{"compound": "Cu2PbSeTe2", "space_group": "Cmc21", "method": "SevenNet-0 (machine-learned potential)", "formation enthalpy [eV/atom]": -0.2}
{"compound": "CuNiCl3I", "space_group": "P1", "method": "PBEsol", "remark": "not the ground state", "formation enthalpy [eV/atom]": -0.5}
{"compound": "Mn2FeAl5", "space_group": "Amm2", "method": "AM05", "remark": "doubtful: it includes the strain energy of another functional's geometry", "formation enthalpy [eV/atom]": -0.2}
{"compound": "HfPbSi2O8", "space_group": "P3", "method": "MACE-MPA-0 (machine-learned potential)", "formation enthalpy [eV/atom]": -2.5}
{"compound": "rhombohedral Mg2Zn2STe3", "space_group": "R3m", "method": "r2SCAN", "formation enthalpy [eV/atom]": -0.8}
{"compound": "hexagonal Y2Rh6Al3B", "space_group": "P-6m2", "method": "r2SCAN", "formation enthalpy [eV/atom]": -0.9}
{"compound": "tetragonal Ni2CdZnSe4", "space_group": "I-42m", "method": "PET-OMat-S (machine-learned potential)", "formation enthalpy [eV/atom]": -0.3}
{"compound": "Hf2SnSiO8", "space_group": "P2/m", "method": "TPSS", "remark": "doubtful: it includes the strain energy of another functional's geometry", "formation enthalpy [eV/atom]": -2.8}
{"compound": "monoclinic SrGeN2O8", "space_group": "C2/m", "method": "HSE06", "remark": "doubtful: it includes the strain energy of another functional's geometry", "formation enthalpy [eV/atom]": -0.8}
{"compound": "hexagonal Zr4RuAlC2", "space_group": "P-6m2", "method": "SCAN", "remark": "doubtful: it includes the strain energy of another functional's geometry", "formation enthalpy [eV/atom]": -0.7}
{"compound": "tetragonal HfMn2P2", "space_group": "I4/mmm", "method": "PBEsol", "formation enthalpy [eV/atom]": -0.9}
{"compound": "tetragonal Sr2Ti2Sb2OF2", "space_group": "I4/mmm", "method": "r2SCAN", "formation enthalpy [eV/atom]": -2.5}
{"compound": "rhombohedral TaNb6Co6", "space_group": "R-3m", "method": "vdW-DF-cx", "remark": "doubtful: it includes the strain energy of another functional's geometry", "formation enthalpy [eV/atom]": -0.2}
{"compound": "rhombohedral CsRb2Au3Sb2", "space_group": "R-3m", "method": "WC", "formation enthalpy [eV/atom]": -0.5}
{"compound": "tetragonal Zr2AuNiCu2In2", "space_group": "P-4m2", "method": "SevenNet-l3i5 (machine-learned potential)", "formation enthalpy [eV/atom]": -0.4}
{"compound": "tetragonal ZrZn2Sb", "space_group": "I-4m2", "method": "PET-OMAD-S (machine-learned potential)", "formation enthalpy [eV/atom]": -0.3}
{"compound": "orthorhombic FeCo3Ni2", "space_group": "Amm2", "method": "PET-OMat-S (machine-learned potential)", "formation enthalpy [eV/atom]": 0.0}
{"compound": "AuZn5", "space_group": "P4/mmm", "method": "PET-MAD-S 1.6 (machine-learned potential)", "formation enthalpy [eV/atom]": 0.0}
{"compound": "trigonal Sc2PdNi3Al2", "space_group": "P3m1", "method": "RPA@r2SCAN", "formation enthalpy [eV/atom]": -0.6}
{"compound": "trigonal Fe6O", "space_group": "P-31m", "method": "PBEsol", "formation enthalpy [eV/atom]": -0.1}
{"compound": "La3Al15Hf5O37", "space_group": "Cc", "method": "PBEsol", "remark": "doubtful: the cell isn't fully relaxed", "formation enthalpy [eV/atom]": -3.1}
{"compound": "monoclinic Ba2InSnAs", "space_group": "P21/m", "method": "MACE-MPA-0 (machine-learned potential)", "formation enthalpy [eV/atom]": -0.8}
{"compound": "trigonal MgZn5SeTe5", "space_group": "P3m1", "method": "r2SCAN+D3(BJ)", "remark": "doubtful: it includes the strain energy of another functional's geometry", "formation enthalpy [eV/atom]": -0.7}
{"compound": "rhombohedral Pt3PdSe8", "space_group": "R-3m", "method": "HSE06+D3(BJ)", "remark": "doubtful: it includes the strain energy of another functional's geometry", "formation enthalpy [eV/atom]": -0.4}
{"compound": "rhombohedral V3Cr3Ge2", "space_group": "R32", "method": "PET-OMat-S (machine-learned potential)", "formation enthalpy [eV/atom]": -0.3}
{"compound": "YSiO", "space_group": "R-3m", "method": "HSE06", "remark": "doubtful: it includes the strain energy of another functional's geometry", "formation enthalpy [eV/atom]": -2.3}
{"compound": "orthorhombic MoCoNiSi6", "space_group": "Imm2", "method": "PBEsol", "formation enthalpy [eV/atom]": -0.3}
{"compound": "HfPt2S6", "space_group": "C2/m", "method": "MACE-MPA-0+D3(BJ) (machine-learned potential)", "formation enthalpy [eV/atom]": -0.8}
{"compound": "tetragonal Sr4Ir4Ga2SiGe", "space_group": "I4mm", "method": "PET-OMat-S (machine-learned potential)", "formation enthalpy [eV/atom]": -0.6}
{"compound": "hexagonal Mn4CuC2As", "space_group": "P-6m2", "method": "r2SCAN+rVV10", "formation enthalpy [eV/atom]": 0.0}
{"compound": "tetragonal Ca2SSe", "space_group": "I-42d", "method": "PET-OMat-S (machine-learned potential)", "formation enthalpy [eV/atom]": -1.8}
{"compound": "rhombohedral KNa2YCl6", "space_group": "R3", "method": "HSE06", "formation enthalpy [eV/atom]": -2.2}